DFT results

Crystal & Symmetry & Method & Formation energy [eV/atom] \\
\hline
SrHgCu$_2$As$_2$ & P$\bar{3}$m1, #164 & BEEF-vdW & -0.3 \\
Ni$_4$LiSb & C2/m, #12 & SOGGA11 & -0.3 \\
Y$_2$Sc$_4$In$_2$PN & I4/mmm, #139 & DFT-LDA & -1.1 \\
ordered In$_{0.5}$Ga$_{0.5}$VO$_4$ & C2/m, #12 & DFT (PBEsol) & -2.2 \\